SiC (P-6m2, no. 187) / DFT (LDA) (remark: doubtful: it includes the strain energy of another functional's geometry) / ΔE (vs. P63mc phase): 1284 meV per atom
beta-GaSe / DFT (r2SCAN) (remark: doubtful: it includes the strain energy of another functional's geometry) / ΔE (vs. P63mc phase): -0.77 meV per atom
15R-ZnS / DFT-PBE / ΔE (vs. P63mc phase): -0.42 meV per atom
wurtzite CdS (P63mc), started as wurtzite / revPBE (remark: doubtful: it includes the strain energy of another functional's geometry) / ΔE (vs. P63mc phase): -0.88 meV per atom